NiAl (CsCl prototype), Σ5 (310)[001] symmetric tilt grain boundary, interstitial F, 0.78 nm² per solute atom / RPBE (remark: not checked against measurements) / Rice-Wang ΔW_sep per solute, no solute migration to a better surface site after cleavage (< 0 embrittling): -2.06 eV
CuAu-ordered Ga0.5Al0.5As, Ru_i center, ordered alloy / r2SCAN with HSE06 band edges (remark: a lower state may be missing; such peaks were too low in GaN) / peak emission energy E_em for electron capture at charge +1 (if radiative): 0.88 eV
added W atom in a-Ru50Ta50, starting positions at the largest voids, after relaxation, mean over sites / DFT-r2SCAN (remark: not checked against measurements; a learned potential made the glass; some hops end in hardly any well) / E_sol at the TS of the minimum-barrier hop (vs. bulk W): 2.66 eV
TaN(100) slab (cubic polymorph), initially bare, with Cl surface coverage of 15.6 atoms per square nanometre, removal of one surface atom as TaCl(g), A = 0.77 nm² per surface cell / r2SCAN+rVV10 (remark: not checked against measurements; a rebuilt layer, which a real surface needn't reach; an upper bound; r2SCAN+rVV10's magnetism here may be an artefact; the slab may be too thin; the starting surface has a lower form) / removal energy of the most easily removed site found, with surface species providing any ligands: 8.01 eV
boron-doped Al0.75Sc0.25N, rocksalt phase, doping level 8.33% of cation sites, relaxed lattice parameters and positions (zero stress), one Al32Sc12B4N48 SQS, no configurational averaging / r2SCAN+rVV10 / cell volume per cation: 18.27 Å3
a-In–Ga–Zn–O with cation ratio In:Ga:Zn = 1:3:2, Zn atom (neighbours O at 1.96, 2.00 and 2.03 Å; H at 1.66 Å; nearest metal Zn at 3.04 Å; 1.66 Å from the defect) at interstitial H (charge -1; as H on metal; nearest metals Zn at 1.7 Å, Zn at 1.7 Å, Ga at 2.8 Å, Ga at 3.0 Å and Ga at 3.4 Å) / LAK ΔSCF on r2SCAN geometries (remark: not checked against measurements; a learned potential made the glass; usually not the lowest form at this charge; without the cell's charged background, about 0.2 eV higher per unit of positive charge) / Zn 2p core-level binding energy shift relative to the Zn average in the defect-free film: 0.23 eV
zinc telluride, Sb_Zn center / DD-RSH-CAM (remark: spin-orbit coupling matters here, and is left out; a charge may not be stable) / (+/2+) charge transition level above the VBM: 0.26 eV / (+/2+) charge transition level below the CBM: 2.55 eV / (2−/−) charge transition level above the VBM: 2.40 eV / (2−/−) charge transition level below the CBM: 0.40 eV
α-quartz SiO2(0001) with 9.7 geminal silanols per nm², reaction O-H* + HfCl4 → O-HfCl3* + HCl (first ligand exchange), lateral cell area of 1.44 nm² / transition-state theory on rev-vdW-DF2//r2SCAN+rVV10 (remark: r2SCAN+rVV10 missed its lab check on barriers; a higher saddle may lie on the way; the products lie above the transition state) / common logarithm of the barrier-crossing frequency per free site, in s⁻¹, from the gas at 1 Torr and 100 °C: 3.6 / common logarithm of the barrier-crossing frequency per free site, in s⁻¹, from the gas at 1 Torr and 200 °C: 2.9 / common logarithm of the barrier-crossing frequency per free site, in s⁻¹, from the gas at 1 Torr and 300 °C: 2.4 / common logarithm of the barrier-crossing frequency per free site, in s⁻¹, from the gas at 1 Torr and 400 °C: 2.1 / log10 of the rate constant in s⁻¹ from the adsorbed state at 100 °C: 5.8 / log10 of the rate constant in s⁻¹ from the adsorbed state at 200 °C: 7.2
reaction Ni(Me-amd)* → Ni(CH3NC(CH3)NCH2)* + H* on Ni/Si-terminated NiSi(111), Me-amd: N,N'-dimethylacetamidinate / r2SCAN+rVV10//rev-vdW-DF2 (remark: this method puts whole depositions too far uphill) / reaction energy with each species adsorbed separately: -0.54 eV
CaCd2 (P63/mmc), r2SCAN structure / DFT-r2SCAN / specific Sharvin conductance, (0001) plane: 0.365 ×10¹⁵ S/m² / specific Sharvin conductance, (10-10) plane: 0.382 ×10¹⁵ S/m² / specific Sharvin conductance, (11-20) plane: 0.401 ×10¹⁵ S/m² / specific Sharvin conductance, (10-11) plane: 0.406 ×10¹⁵ S/m²
hydrogen-covered GaP(001)-(2×2) surface, reaction GaCH3(g) → GaCH3* (adsorption of a growth species), one H on each dimer, 1.18 nm² cell / r2SCAN+rVV10 / shortest bond from the adsorbed Ga to the surface's P: 2.44 Å / Hirshfeld charge of the adsorbed Ga atom: 0.22 e / Hirshfeld charge of the adsorbed C atom: -0.25 e
gaseous RuOBr3⁻, singlet, anion of: tribromooxoruthenium / ωB97X-D3(BJ) / Ru Hirshfeld charge: 0.39 e / O Hirshfeld charge: -0.33 e / Hirshfeld charge on each Br atom: -0.35 e
AlMe2Cl adsorbed on Ge(100)-(2×1), with one SH and one H on each dimer, and every SH on the same side of the row, not dissociated, surface concentration 0.78E14 cm-2 / r2SCAN+rVV10 / adsorbate charge state from Bader charge analysis (net charge, electron gain negative): 0.00 e / E_vac(after adsorption) − E_vac(before adsorption): 0.30 eV
C11b MoSi2 grain boundary (asymmetric, 83°, planes (1 0 -1)/(-3 3 -2)) / DFT-r2SCAN / radius of the largest empty sphere, measured to the nearest nucleus: 2.10 angstrom
B in place of one W atom 4.4 Å below the W(110) surface, B relaxes off the site / rev-vdW-DF2 (remark: this method missed its lab check on pure metals) / E_form(B_W) with respect to BH3(g) − 3/2 H2(g) and solid W: 1.47 eV
CuCl2(001), ligand transfer Cl* + HCOOH → HCOO* + HCl, which hands HCOO to a top Cu atom (originally bonded to 4 Cl), 1.67 nm² cell / r2SCAN+rVV10 (remark: a lower magnetic state may exist; the saddle may be that of another motion) / r(O-Cu) at the TS, bond formed: 1.94 angstrom / r(H-Cl) at the TS, bond formed: 1.37 angstrom / r(H-O) at the TS, bond broken: 1.44 angstrom / r(Cl-Cu) at the TS, bond broken: 4.69 angstrom / lower-bound estimate of the imaginary harmonic frequency at the transition state: 39 1/cm